Crystal  Case  Theory  Remark  ΔEB(Hf 4f7/2) relative to the substrate line [eV]  Initial-state part of BE(Hf 4f7/2) − BE(substrate Hf 4f7/2) [eV]  Final-state relaxation term in BE(Hf 4f7/2) − BE(substrate Hf 4f7/2) [eV]
fluorinated m-HfO2(001) with 7.6 bridging F/nm²  surface Hf atom (bonded to 3 O and 2 F, and to F of the adsorbate; 1.2 Å below the adsorbate-free surface's top heavy atom) beside reacted NF3 (split into NO (with O from the slab, with no bond to the surface) and 3 × F (on Hf)), adsorption density 0.95 nm⁻²  r²SCAN ΔSCF on r²SCAN+rVV10 geometries  its lab check passed, but had no case like this; one of several forms of this termination; the surface is metastable, as it has a lower form; other products may be lower; less sure for a transition metal in a compound  1.01  0.60  0.41